First-principles data

compound	case	theory	remark	log10 of the forward rate constant in s⁻¹ (200 °C)	log10 of the forward rate constant in s⁻¹ (300 °C)	log10 of the forward rate constant in s⁻¹ (400 °C)	log10 of the backward rate constant in s⁻¹ (300 °C, per site at unit coverages)
N2H4(ads) → NH2NH(ads) + H(ads) on Mo(110) at a PhEt precoverage of 1.1 nm⁻²	1.75 nm² cell, PhEt: ethylbenzene	harmonic transition-state theory on r2SCAN+rVV10//rev-vdW-DF2	the same calculation in rev-vdW-DF2 missed its lab check on clean surfaces' barriers	9.1	9.7	10.2	-3.3